Calculated properties

According to r²SCAN+rVV10, initially clean monoclinic WO3(001) with 1.8 O atoms per nm² replaced by S (surface unit cell of 1.08 nm²) (remark: from a provisional projection) has an ICOHP(S-W), mean for added S bonded to 1 W of -8.50 eV and an ICOBI bond index of the S–W bonds, averaged over added S with W coordination number 1 of 2.01.